Q: What does PBEsol on HSE06 geometries give for Mn at the Si position in beta-CSi (3C polytype, charge -1, spin 2, about Cs symmetry, nucleus: C with 3 Si at 1.82 to 1.85 Å and 1 Mn at 2.02 Å, 2.02 Å from the atom with the most spin)?
A: The carbon-13 contact hyperfine coupling is -7.04 MHz, the b(¹³C) (where A∥ = a + 2b) is -0.90 MHz and the N↑ − N↓ in the atom's Voronoi cell is 0.027 electrons.